Computed values

DFT-PBEsol predicts that a Li dopant on a Co site in delafossite PdCoO<sub>2</sub> (R-3m, no. 166) (1/7 substitution) has a DOS within ~0.4 eV of E<sub>F</sub> of 0.594 states/eV per atom, a spin polarization near the Fermi level of -4.65 % and a highest spin moment of any atom of 0.043 μB.

vdW-DF2 gives neutral C in an interstitial position in tetragonal Ir-Cu compound IrCu<sub>8</sub> (I4/mmm, no. 139) (supercell size: 27 atoms) a DOS within ~0.4 eV of E<sub>F</sub> of 0.294 states/eV per atom.

DFT (r2SCAN) predicts that a neutral S-on-Cr antisite in CuZnCr4S8 (I-4m2) (28-atom cell) has a DOS within ~0.4 eV of E<sub>F</sub> of 0.191 states/eV per atom, a spin polarization near the Fermi level of 83.67 %, a cell spin magnetic moment of 20 μB and a highest spin moment of any atom of 3.001 μB.

DFT-PBEsol gives a neutral Bi-site vacancy (site 1 of 3) in tetragonal La-Rh-Ag-Bi compound La<sub>2</sub>RhAgBi<sub>4</sub> (P-4m2, no. 115) (supercell size: 32 atoms) a DOS within ~0.4 eV of E<sub>F</sub> of 0.634 states/eV per atom.

hybrid DFT (HSE06) predicts that neutral H in an interstitial position in monoclinic Ge<sub>4</sub>Si<sub>11</sub>C (Cm, no. 8) (supercell size: 32 atoms) has a DOS within ~0.4 eV of E<sub>F</sub> of 0.066 states/eV per atom.

DFT (r2SCAN) predicts that Cu3AsTe4 (I-42m) has a DOS within ~0.4 eV of E<sub>F</sub> of 0.389 states/eV per atom.

r2SCAN+rVV10 gives monoclinic Sc-Fe-Ga compound ScFe<sub>5</sub>Ga<sub>7</sub> (Cm, no. 8) a DOS within ~0.4 eV of E<sub>F</sub> of 0.428 states/eV per atom, a spin polarization near the Fermi level of -17.15 % and a highest spin moment of any atom of 2.706 μB.

DFT (LDA) gives a neutral Au-on-In antisite (next to 3 Ag, 5 Au and 2 In) in Au3Ag2In3 (C2/m) (24-atom cell) a DOS within ~0.4 eV of E<sub>F</sub> of 0.322 states/eV per atom.

BEEF-vdW gives Nb9Mo7 (Pm-3m) a DOS within ~0.4 eV of E<sub>F</sub> of 0.788 states/eV per atom.

BEEF-vdW predicts that a neutral S vacancy (site 2 of 2) in NiAgS4 (P2/c) (24-atom cell) has a DOS within ~0.4 eV of E<sub>F</sub> of 0.491 states/eV per atom.

DFT-PBEsol predicts that Rh substituting for Ir in MgIrP (P21/c) (1 in 8) has a DOS within ~0.4 eV of E<sub>F</sub> of 0.228 states/eV per atom.

vdW-DF2 gives tetragonal Ni-Al compound NiAl (I4<sub>1</sub>/amd, no. 141) a DOS within ~0.4 eV of E<sub>F</sub> of 0.274 states/eV per atom.

DFT (r2SCAN) gives a neutral Si-site vacancy (site 3 of 3) in tetragonal lanthanum nickel zinc silicide La<sub>2</sub>Ni<sub>3</sub>ZnSi<sub>4</sub> (P-4m2, no. 115) (supercell size: 30 atoms) a DOS within ~0.4 eV of E<sub>F</sub> of 0.472 states/eV per atom.

DFT (r2SCAN) predicts that a neutral Cu antisite on the In site in tetragonal copper indium oxide Cu<sub>2</sub>InO<sub>4</sub> (I4<sub>1</sub>/a, no. 88) (supercell size: 28 atoms) has a DOS within ~0.4 eV of E<sub>F</sub> of 0.276 states/eV per atom, a spin polarization near the Fermi level of -0.25 %, a cell spin magnetic moment of 1.898 μB and a highest spin moment of any atom of 0.636 μB.

EV93 gives tetragonal Mg-Rh-In compound MgRh<sub>4</sub>In<sub>3</sub> (I4/mmm, no. 139) a DOS within ~0.4 eV of E<sub>F</sub> of 0.262 states/eV per atom.

DFT (r2SCAN) gives a Hf dopant on an Y site (18-fold site) in hexagonal yttrium palladium gold boride YPd<sub>3</sub>AuB (P6/mmm, no. 191) (1/6 substitution) a DOS within ~0.4 eV of E<sub>F</sub> of 0.405 states/eV per atom.